- SrBaPBr (R3m), neutral Sr vacancy (V(Sr)), 28-atom simulation cell: AM05 total magnetization of the cell 2 μB, highest spin moment of any atom 0.209 μB
- In2Mg6N(111) surface (Fm-3m), slab thickness = 10.2 Å: DFT (r2SCAN) mean density of states in a window of roughly ±0.2 eV centred on E_F 0.489 states/eV per atom
- ordered Rb2S0.5Se0.5(101) surface (P4/mmm), slab thickness = 9.0 Å: DFT (PBEsol) ionisation energy 3.04 eV
- SnCu4Au (F-43m), neutral Au antisite on the Sn site (Au(Sn)), 24-atom host supercell, chemical potentials taken from the elemental phases: DFT (r2SCAN) (remark: doubtful) defect formation energy -0.03 eV
- ordered W0.5Mo0.5SSe (P2/m), sheet, 3-layer: HSE06+D3 (remark: doubtful) CBM depth below vacuum 4.28 eV
- ordered BaIn2.5Al0.5Ga (P-4m2): PET-OMAD-S (machine-learned potential) cell volume per atom 26.3 Å³/atom
- SnSi5Ge6 (P2), neutral Sn antisite on the Ge site (Sn(Ge)) (next to 4 Si), 24-atom simulation cell: hybrid DFT (HSE06) calculated largest gap near E_F 0.917 eV, calculated HOMO-LUMO gap 0.917 eV
- Ag2SiSTe2 (Cmc21): r2SCAN+D3(BJ) (remark: doubtful: it includes the strain energy of another functional's geometry) ΔE_f -0.17 eV atom⁻¹
- ordered Hf0.5Ti0.5NbO4 (Pm), neutral O vacancy (V(O)) (site 1 of 8), 24-atom simulation cell: SOGGA (remark: doubtful: the average over energy may be far from the value at the Fermi level itself, and can even change the other way) mean density of states in a window of roughly ±0.4 eV centred on E_F 0.372 states/eV per atom
- ordered ScTe0.5Se0.5 (R3m), I at the Te position (I(Te)), 25% I substitution: hybrid DFT (HSE06) mean density of states in a window of roughly ±0.4 eV centred on E_F 0.368 states/eV per atom
- Ni4Pt4Co(100) surface (I4/mmm), slab thickness = 15.8 Å: HISS mean density of states in a window of roughly ±0.2 eV centred on E_F 0.254 states/eV per atom, spin polarization near E_F -20.93 %, highest spin moment of any atom 2.534 μB
- La3CoAl3Sn2 (P-62m), (10-10) surface, 12.8 Å film: vdW-DF-C09 mean density of states in a window of roughly ±0.2 eV centred on E_F 0.687 states/eV per atom